| compound | space group | case | theory | result |
|---|---|---|---|---|
| B1 CaTe | - | uniaxial [001] strain of +2%, laterally clamped | PET-MAD-S 1.6 (machine-learned potential) | min. optical phonon freq. at Γ (imag. as negative) 133.7 cm⁻¹ |
| orthorhombic ordered Cd$_{0.5}$Zn$_{0.5}$Se$_{0.5}$Te$_{0.5}$ | #25 | - | PBE+D3(BJ) | min. optical phonon freq. at Γ (imag. as negative) 29.59 cm⁻¹ |
| orthorhombic ordered RbSrCl1.5I1.5 | Pmmm | - | rev-vdW-DF2 | min. optical phonon freq. at Γ (imag. as negative) -42.66 cm⁻¹ |
| trigonal ordered Ge$_{0.625}$Si$_{0.375}$ | #156 | - | GFN1-xTB (tight binding) | min. optical phonon freq. at Γ (imag. as negative) 44.36 cm⁻¹ |
| defect chalcopyrite ZnGa$_2$Se$_4$ | - | - | PBEsol | min. optical phonon freq. at Γ (imag. as negative) 77.34 cm⁻¹ |
| rhombohedral MgSnBi2 intermetallic | R3m | - | PET-OMat-S (machine-learned potential) | min. optical phonon freq. at Γ (imag. as negative) 29.47 cm⁻¹ |
| monoclinic MgAlPO$_5$ | #14 | shear strain of +3.38% between the [010] and [001] directions | PBEsol | min. optical phonon freq. at Γ (imag. as negative) 81.20 cm⁻¹ |
| rock-salt YN | Fm-3m | -1.6% uniaxial strain along [110] | PBE | min. optical phonon freq. at Γ (imag. as negative) 141.7 cm⁻¹ |
| hexagonal ordered MgTe$_{0.5}$Se$_{0.5}$ | #187 | - | PBE | min. optical phonon freq. at Γ (imag. as negative) 101.5 cm⁻¹ |
| orthorhombic CoNiCu | #44 | - | PET-OMat-S (machine-learned potential) | min. optical phonon freq. at Γ (imag. as negative) 165.9 cm⁻¹ |
| WSeTe | - | freestanding sheet, biaxially strained in plane by +1.2% | r²SCAN | min. optical phonon freq. at Γ (imag. as negative) 139.4 cm⁻¹ |
| tetragonal TaCoAl$_2$ | #119 | - | MACE-MPA-0 (machine-learned potential) | min. optical phonon freq. at Γ (imag. as negative) 90.11 cm⁻¹ |
| rhombohedral GaScO$_3$ | #155 | - | PBEsol | min. optical phonon freq. at Γ (imag. as negative) 170.8 cm⁻¹; average ε$_∞$ 4.646; long-wavelength index of refraction (isotropic average) 2.155; birefringence n$_∥$ − n$_⊥$ relative to the optic axis -0.075 |
| rhombohedral La$_2$CuSnO$_6$ | #148 | - | SevenNet-l3i5 (machine-learned potential) | min. optical phonon freq. at Γ (imag. as negative) -42.62 cm⁻¹ |
| orthorhombic ordered Ge$_{0.125}$Si$_{0.875}$ | #25 | - | PBEsol | min. optical phonon freq. at Γ (imag. as negative) 105.5 cm⁻¹ |
| cuprite (Cu$_2$O) | - | +3% [111] uniaxial strain | LDA | min. optical phonon freq. at Γ (imag. as negative) 50.01 cm⁻¹ |